Simulation summary

We ran rev-vdW-DF2 on the band of the torsion of OH bonded to Si (mixed with the bend of OH bonded to Hf; the higher in wavenumber of 2 such; one mode per cell) at the reacting site before the step O-Hf(C5H5)(OH)2* + H2O → O-Hf(OH)3* + CpH (earlier: HfCp(NMe2)3 binds at O-H and loses NMe2 as HNMe2, then H2O replaces the grafted group's NMe2 with OH, releasing HNMe2 (twice)) on α-cristobalite SiO₂(101) surface with 4.9 single silanol groups per nm² (supercell cross-section 1.6 nm²) (remark: such values missed their lab check in r2SCAN+rVV10) and found that its harmonic wavenumber is 855 cm-1.